Computed values

When tetragonal W2GeSiO8 (space group I-4) is calculated with SevenNet-l3i5 (machine-learned potential), the bulk elastic modulus is 242 GPa.

We ran GGA-PBE on ZrHfN2 (space group P4/mmm) and found that its N(E) within ~0.2 eV of E_F is 0.312 states/eV per atom and its average v_F is 10.12 10⁵ m/s.

When rhombohedral Pt2LaSi (space group R-3m) is calculated with GGA-PBE, the N(E) within ~0.2 eV of E_F is 0.461 states/eV per atom and the average v_F is 6.157 10⁵ m/s.

When monoclinic CrMo5N6 (space group C2/m) (-3% (001) biaxial strain) is calculated with GGA-PBEsol, the largest Mo–ligand distance in the first coordination shell is 2.174 Å and the strain along the (001) plane normal is 1.804 %.

When rhombohedral GeHfCSn (space group R3m) is calculated with PET-OMAD-S (machine-learned potential), the ΔH_f is 0.40 eV atom⁻¹.

When Sn5Ga3 (space group R-3m) is calculated with SevenNet-0 (machine-learned potential) (remark: doubtful: it relaxed to a cell whose proportions differ from the given one's by over 8%), the bulk elastic modulus is 44 GPa.

When tetragonal MoTiSr2O6 (space group P4/mmm) is calculated with GGA-PBEsol, the N(E) within ~0.2 eV of E_F is 0.244 states/eV per atom.

We ran HSE06@PBE on trigonal ZnSiCS (space group P3m1) and found that its computed lowest direct band-gap energy E_dir is 3.301 eV.